{"compound": "NbCuO₃Cl", "space_group": "P1̄, no. 2", "method": "r2SCAN", "electron density of states mass [m_e]": 9.3, "effective density of conduction states at 300 K [per cm³]": 7.1e+20, "distance to the next conduction band of its spin [eV]": 1.78, "hole mass [m_e]": 4.6, "hole density of states mass [m_e]": 7.8, "effective density of valence states at 300 K [per cm³]": 5.4e+20}
{"compound": "Pt₉CrTa₂", "space_group": "P4/mmm, no. 123", "method": "r2SCAN", "mean Bader charge (Ta) [e]": 1.86, "mean Bader charge (Cr) [e]": 1.08, "mean Bader charge (Pt) [e]": -0.53}
{"compound": "Be₂BO₄H", "space_group": "Pbca, no. 61", "method": "r2SCAN", "shear modulus [GPa]": 66.3, "Young's modulus [GPa]": 156, "Poisson ratio": 0.17, "density [g/cm³]": 2.38, "hydrostatic bulk modulus [GPa]": 72.4, "universal anisotropy index": 1.4, "experimental value": "density 2.36 g/cm³ (hambergite, orthorhombic)"}
{"compound": "MgNaP", "space_group": "P4/nmm, no. 129", "method": "r2SCAN", "electron mass (in the ab plane) [m_e]": 0.28, "electron mass (along c) [m_e]": 0.91}
{"compound": "CmMnSbO", "space_group": "P4/nmm", "method": "r2SCAN", "electron mass (in the ab plane) [m_e]": 2.1, "electron mass (along c) [m_e]": 3.9}
{"compound": "LiGdBr4", "space_group": "I41/a", "method": "r2SCAN+rVV10 shifted to the HSE06 gap", "onset of direct absorption at 1 per μm [eV]": 4.73, "theoretical onset above band gap [eV]": 0.12, "onset of direct absorption at 10 per μm [eV]": 4.87, "direct absorption at 589 nm [per μm]": 0.00, "efficiency of an ideal solar cell 0.5 μm thick by direct absorption [%]": 0.0}
{"compound": "RuFeMgP₂", "space_group": "I4̄m2, no. 119", "method": "r2SCAN", "largest spin moment within a sphere [μB]": 1.18}
{"compound": "CrK₄O₄", "space_group": "P1̄, no. 2", "method": "r2SCAN+U", "effective density of valence states at 300 K [per cm³]": 6.1e+20, "distance to the next valence band of its spin [eV]": 0.00, "distance to the valence top of the other spin [eV]": 2.08}